First-principles data

crystal	space group	functional	theoretical least direct gap [eV]	theoretical band gap with spin-orbit coupling [eV]	theoretical least direct gap with spin-orbit coupling [eV]
Cu3POSe3	Cm	GW (G₀W₀@r²SCAN)	1.54	1.21	1.54